Computed values

Boltzmann equation in r2SCAN+rVV10 gives cubic BAs [F-43m, cubic] (temperature: 150) a directionally averaged lattice thermal conductivity κ_L at 150 K from the r2SCAN phonon BTE of 3418.13 W/mK, a 150 K lattice thermal conductivity (LTC) in the lowest-κ direction from r2SCAN Boltzmann transport calculations of 3418.13 W/mK, a κ_ph anisotropy ratio (max/min, 150 K, r2SCAN-BTE) of 1.00, a mean ratio of phonon line width to phonon frequency at 150 K (DFT-BTE, r2SCAN) of 0.01 % and a r2SCAN BTE coherent share of κ_lat at 150 K of 0.05 %.